{"formula": "polar orthorhombic HfO2 (space group 29) with cation-site Y at 6.25% and compensating O vacancies on 1.56% of the O sublattice", "case": "(111) film, εxx = εyy = +2%, single SQS cell (Hf30Y2O63)", "xc": "LDA", "remark": "not checked against measurements", "calculated band-gap energy (counting any defect levels) [eV]": 3.47}
{"formula": "interfacial Si vacancy (V_Si) at SiO2/Si(001), model 3", "case": "2.0 Å from interface 2 into the Si, bonded to 4 Si atoms", "xc": "HISS", "remark": "one site in one model; shallow levels aren't counted; the defect moves or rebonds away from this site; includes a wider rearrangement of the stack", "stable charge q for EV ≤ EF ≤ EC of Si [e]": 0.00}
{"formula": "conversion of adsorbed CHCHCO and adsorbed oxygen into adsorbed CCHCO and adsorbed OH on Ru(0001)", "xc": "optB88-vdW//rev-vdW-DF2", "remark": "the same calculation in rev-vdW-DF2 missed its lab check", "ΔE‡ from the separately adsorbed reactants [eV]": 1.60}
{"formula": "Pca2₁ HfO2 with 12.5% Sc on cation sites and 6.25% F on anion sites", "case": "0 GPa, Hf28Sc4O60F4 quasirandom supercell, single configuration", "xc": "r²SCAN+rVV10", "cell volume normalized per cation site [Å3]": 33.15, "average anion off-centring along the polar direction, relative to the fluorite sites [Å]": 0.283}
{"formula": "an adlayer of atomic Ti on Si/Ti-terminated Ti5Si3(0001)", "case": "1.44 nm² cell", "xc": "r²SCAN+rVV10//rev-vdW-DF2", "remark": "not checked against measurements; lies above a mixture of thinner and denser layers in rev-vdW-DF2; run without spin, with rev-vdW-DF2's change with spin added", "average formation energy per adsorbate with respect to solid Ti, 6.9 adsorbates/nm² [eV]": 0.07, "average formation energy per adsorbate with respect to solid Ti, 8.3 adsorbates/nm² [eV]": 0.11, "average formation energy per adsorbate with respect to solid Ti, 9.7 adsorbates/nm² [eV]": 0.12, "average formation energy per adsorbate with respect to solid Ti, 11.1 adsorbates/nm² [eV]": 0.12}
{"formula": "(101) face of alpha-cristobalite SiO2 carrying 4.9 hydroxyls per square nanometre as single silanols", "case": "F atom (in F4HW; bonded to W; accepting an H bond from O; one of 4 alike) of the adsorbed product of the step O-WF5* + Si2H6 → O-WHF4* + SiH2(SiH3)F (earlier: WF6 binds at O-H and loses F as HF), areal coverage of 0.61 per square nanometer", "xc": "r²SCAN+rVV10", "remark": "the product may have lower forms", "F–W bond length [Å]": 1.90, "H-bond distance as acceptor, measured to the H on the donor O [Å]": 2.07, "Δz above the uppermost heavy atom of the adsorbate-free surface [Å]": 1.8}
{"formula": "perovskite SrTiO3:Sn (7 Sn_Ti per 8 f.u.)", "case": "single quasi-random supercell, zero stress", "xc": "LDA", "remark": "not checked against measurements", "formation energy relative to 0.125 perovskite SrTiO3 + 0.875 perovskite SrSnO3 [meV per formula unit]": 21.1}
{"formula": "formation of CH2* and CH* from CH2CH* on NiSi2(111)", "xc": "non-spin-polarized r²SCAN+rVV10//rev-vdW-DF2 in VASP", "remark": "the same calculation in rev-vdW-DF2 missed its lab check; these minima needn't be the lowest", "ETS − E_min, with min the local minimum just before the transition state [eV]": 2.081, "barrier of the reverse reaction from the nearest minimum on the product side of the transition state [eV]": 1.091}
{"formula": "polar orthorhombic (Pca21) ZrO2 with Al on 6.25% of the cation sites and compensating vacancies on 1.56% of the O sites", "case": "(111) film at +1% biaxial strain, one quasi-random Zr30Al2O63 cell", "xc": "r2SCAN", "remark": "not checked against measurements", "a [Å]": 5.307, "b lattice parameter [Å]": 5.067, "lattice constant c [Å]": 5.087}
{"formula": "missing O atom with 2 F atoms added, near the boundary of amorphous SiO2 on amorphous InGaZnO4", "case": "a-InGaZnO4 side of interface 1, d = 0.8 Å", "xc": "HISS", "remark": "one site in one model; not checked against measurements", "total energy gain from adding 2 free F atoms, charge state 0 throughout [eV]": 10.68}
{"formula": "3C-SiC", "sg": "F-43m", "case": "Ag on the Si site, neutral defect with 3 unpaired electrons, concentration 1 × 10²⁰ cm⁻³", "xc": "PBEsol (partly with r²SCAN force constants) + T-matrix and Boltzmann transport", "remark": "the same calculation in r2SCAN missed its lab check; leaves out scattering by the defect's spin or reorientation; may not be converged in the phonon mesh; from a small supercell, whose images affect the defect strongly", "phonon thermal conductivity at room temperature with the defect's mass mismatch but unchanged force constants [W/m-K]": 202, "κ_lat at room temperature with the defect modeled as a pure force-constant perturbation [W/m-K]": 273}
{"formula": "a-In–Ga–Zn–O with cation ratio In:Ga:Zn = 3:1:2", "case": "In atom (with a share of the trapped electrons; neighbours O at 2.15, 2.15, 2.20 and 2.54 Å; nearest metal Ga at 2.84 Å; 1.81 Å from the defect) at an O vacancy (charge 0; the missing O was bonded to 2 In and 1 Ga; nearest metals Ga at 1.5 Å, In at 1.8 Å, In at 2.5 Å, Ga at 3.4 Å and Zn at 3.5 Å)", "xc": "r2SCAN", "remark": "not checked against measurements; a learned potential made the glass; with the core hole its sign may differ", "initial-state contribution to the In 1s binding energy shift from the average over In atoms in the defect-free film [eV]": 0.58, "In 1s binding energy shift without final-state effects, relative to the same atom in the absence of the defect [eV]": 0.22}
{"formula": "the reaction CH3N(CH)CH3* + O* → CH3N(C)CH3* + OH* on W(110)", "xc": "r²SCAN+rVV10//rev-vdW-DF2", "remark": "the same calculation in rev-vdW-DF2 missed its lab check", "ΔE‡ from the separately adsorbed reactants [eV]": 1.27}
{"formula": "a-Si3N4 surface bearing 4.3 NH2 groups and 4.3 NH groups per nm²", "case": "reaction [C11H19O2]* + Hf(NMe2)4 → NMe2* + [C11H19O2]Hf(NMe2)3 (Hf(NMe2)4 = tetrakis(dimethylamido)hafnium) at a full inhibitor layer of 2,2,6,6-tetramethyl-3,5-heptanedione (enol) (bound by Hthd + NH2* → C11H19O2* + NH3; 1.7 per nm²), at a gas pressure of 10 Pa, in a 1.16 nm² simulation cell", "xc": "transition-state theory on rev-vdW-DF2//r²SCAN+rVV10", "remark": "not checked against measurements; from a constrained structure, not a true saddle; its edge-sharing tetrahedra may be unusually reactive; one patch of a glass that a learned potential made; the final products' energy is unknown; the slab has a lower form; with estimated vibrations", "log10 of net reaction events per site per second at 150 °C, disregarding competing reactions": -85.4, "log10 of net reaction events per site per second at 250 °C, disregarding competing reactions": -70.4, "log10 of net reaction events per site per second at 350 °C, disregarding competing reactions": -60.2}
{"formula": "hydrogenated amorphous silicon carbonitride (SiCN:H) with 39% H (modelled as Si36N22C28H54)", "case": "reaction Si-N + H2O → Si-OH + H-N of one molecule with one Si-N bond, at one 1.77 Å bond picked as typical, with the attacked Si bonded to 1 N and 3 C, and the leaving N to 3 Si at angles of 113° and 119° to the bond", "xc": "r²SCAN on r²SCAN+rVV10 geometries", "remark": "the same calculation in r2SCAN+rVV10 missed its lab check on reaction energies; the glass is a bond-switching model", "net reaction energy E_rxn (reference: molecule in vacuum and empty glass matrix, negative values favorable) [eV]": 0.49}
{"formula": "InGaZnO4 with an amorphous structure", "case": "Ga atom (bonded to 3 O and 2 H; to 4 O without the defect; 1.69 Å from the defect) at an O vacancy holding two H (charge 0; as two H on metals; the missing O was bonded to 2 Ga and 1 Zn; nearest metals Ga at 1.7 Å, Ga at 1.9 Å, Zn at 2.0 Å, Zn at 3.8 Å and In at 3.9 Å)", "xc": "r2SCAN", "remark": "not checked against measurements; a learned potential made the glass; with the core hole its sign may differ", "initial-state contribution to the Ga 1s binding energy shift from the average over Ga atoms in the defect-free film [eV]": 0.68, "Ga 1s binding energy shift without final-state effects, relative to the same atom in the absence of the defect [eV]": 0.57}